{"compound": "Mg12Zn3AlSe16", "space_group": "R3m", "method": "r2SCAN", "calculated E_gap [eV]": 0.88}
{"compound": "Ge2P2Se6", "space_group": "R-3", "method": "HSE06+D3", "calculated E_gap [eV]": 1.53}
{"compound": "Ta2VO6", "space_group": "I4_1/amd", "method": "HSE06", "calculated E_gap [eV]": 0.00}
{"compound": "CsGaF3", "space_group": "Fm-3m", "method": "HSE06", "calculated E_gap [eV]": 5.48}
{"compound": "BeS", "space_group": "P4_2/mnm", "measured": "BeS (F-43m): band gap = 5.5 eV", "method": "r2SCAN", "calculated E_gap [eV]": 3.78}
{"compound": "SrPb2TeSe2", "space_group": "P-3m1", "method": "r2SCAN+rVV10", "calculated E_gap [eV]": 1.54}
{"compound": "SrNb2Se4", "space_group": "P212121", "method": "HSE06", "calculated E_gap [eV]": 1.11}
{"compound": "Na3AsTe3", "space_group": "P2_13", "method": "HSE06", "calculated E_gap [eV]": 1.99}